Al(CH3)2Br adsorbed on Al-terminated γ-TiAl(110) was studied in detailed balance with unit sticking on optB88-vdW//rev-vdW-DF2 (remark: the same calculation in rev-vdW-DF2 missed its lab check on binding energies), where its log10 of the desorption rate constant in s⁻¹ at 200 °C equals 4.4, its log10 of the desorption rate constant in s⁻¹ at 300 °C equals 6.7 and its log10 of the desorption rate constant in s⁻¹ at 400 °C equals 8.3. solid In(C6H14NS)2Cl (C6H14NS has SMILES CN(C)CC(C)(C)[S-]) (molecular P212121 phase with a 4-formula-unit primitive cell) was studied in r2SCAN+rVV10//rev-vdW-DF2 (remark: the same calculation in rev-vdW-DF2 missed its lab check on differences between like compounds), where its sublimation energy excluding zero-point and thermal contributions equals 137.5 kJ mol⁻¹ and its ΔH$_{sub}$(298 K) estimated as ΔE$_{static}$ − 2RT equals 132.6 kJ mol⁻¹. Within ωB97M-V//ωB97X-D3(BJ), the gas-phase dissociation SiH2(SiMe3)⁻ → SiH2⁻ + SiMe3 (remark: not checked against measurements) is found to have a fragmentation energy at 0 K of 3.11 eV. Within HSE06 ΔSCF on r2SCAN+rVV10 geometries, an I atom (bonded to 3 Zn of the surface) of reacted SiH2I2 (split into H2ISi (on O) and I (on Zn)) on bare, unpassivated amorphous InGaZnO$_4$ (surface coverage 0.86 nm⁻²) (remark: not checked against measurements; one small patch, and a learned potential made the glass; other products may be lower) is found to have an I 3d5/2 CLS vs. Si-bonded I in gas-phase SiH$_2$I$_2$ of 0.02 eV.